First-principles data

At the rVV10 level, ZrMoGeS6 [P3m1] shows an electronic DOS in a window of about ±0.2 eV centered on the Fermi energy of 0.238 states/eV per atom, an arithmetic mean of the Voigt and Reuss shear moduli of 27.18 GPa, a Young's modulus (Voigt–Reuss–Hill average) of 67.45 GPa, a c11 of 137.7 GPa, a c12 of 34.88 GPa and a c13 of 14.15 GPa.
At the optB88-vdW level, Y₂Pt₂Au [Immm] (remark: doubtful: the average over energy may be far from the value at the Fermi level itself, and can even change the other way) shows an electronic DOS in a window of about ±0.2 eV centered on the Fermi energy of 0.448 states/eV per atom.
According to GGA-PBEsol, IrAuIn₂ [Fm3̄m] has an electronic DOS in a window of about ±0.2 eV centered on the Fermi energy of 0.427 states/eV per atom, a ⟨vF⟩ of 8.212 10⁵ m/s, a c11 of 141.6 GPa, a c12 of 153.3 GPa, a c44 of 41.89 GPa and an unscreened plasma energy averaged over polarisation directions of 6.747 eV.
According to r2SCAN+SOC, PbSi4C [Imm2] (-3.6% uniaxial strain along [010]) has an electronic DOS in a window of about ±0.2 eV centered on the Fermi energy of 0.249 states/eV per atom, a strain energy Es of 11.45 meV/atom and an axial stress under uniaxial loading (tensile positive) of -5.546 GPa.
According to r2SCAN+SOC, Ta₄C₂PS [P6̄m2] has an electronic DOS in a window of about ±0.2 eV centered on the Fermi energy of 0.326 states/eV per atom.
According to HSE, HfSi (hafnium monosilicide) [Pnma] (using the TiSi cell parameters) has an electronic DOS in a window of about ±0.2 eV centered on the Fermi energy of 0.119 states/eV per atom.
At the vdW-DF-cx level, Ta₂W₃IrAl₂ [P4mm] shows an electronic DOS in a window of about ±0.2 eV centered on the Fermi energy of 0.642 states/eV per atom.
At the LDA level, Rh₂CuAl [Fm3̄m] shows an electronic DOS in a window of about ±0.2 eV centered on the Fermi energy of 0.960 states/eV per atom and a ⟨vF⟩ of 3.544 10⁵ m/s.
At the GGA-PBEsol level, Ti₃NbRu₄ [P4/mmm] shows an electronic DOS in a window of about ±0.2 eV centered on the Fermi energy of 0.492 states/eV per atom.
According to HSE, Ru₃Rh [Pmm2] has an electronic DOS in a window of about ±0.2 eV centered on the Fermi energy of 0.728 states/eV per atom and a ⟨vF⟩ of 6.002 10⁵ m/s.
At the GGA-PBEsol level, ZnAl₃ [Cmmm] shows an electronic DOS in a window of about ±0.2 eV centered on the Fermi energy of 0.335 states/eV per atom, a ⟨vF⟩ of 12.09 10⁵ m/s, an arithmetic mean of the Voigt and Reuss shear moduli of 31.90 GPa, a Young's modulus (Voigt–Reuss–Hill average) of 84.82 GPa, an unscreened plasma energy averaged over polarisation directions of 10.54 eV and an orientation-averaged ρλ product of 6.305 10⁻¹⁶ Ω m².
According to LDA, Hf₂Al [I4/mcm] has an electronic DOS in a window of about ±0.2 eV centered on the Fermi energy of 1.090 states/eV per atom.
At the PBEsol+SOC level, TiNbZn2 [P4/mmm] (-1% uniaxial strain along [100]) shows an electronic DOS in a window of about ±0.2 eV centered on the Fermi energy of 0.692 states/eV per atom and a ⟨vF⟩ of 3.769 10⁵ m/s.
According to WC, La₂PTe [R3̄m] has an electronic DOS in a window of about ±0.2 eV centered on the Fermi energy of 0.463 states/eV per atom and a ⟨vF⟩ of 4.897 10⁵ m/s.
At the r2SCAN+rVV10 level, Sr₂MnO₃ [Immm] shows an electronic DOS in a window of about ±0.2 eV centered on the Fermi energy of 0.108 states/eV per atom, a spin polarisation in the vicinity of the Fermi level of 8.35 % and a maximum local spin moment of 3.170 μ_B.
According to OFR2, Cr₃Bi₂ [R3̄m] has an electronic DOS in a window of about ±0.2 eV centered on the Fermi energy of 0.656 states/eV per atom.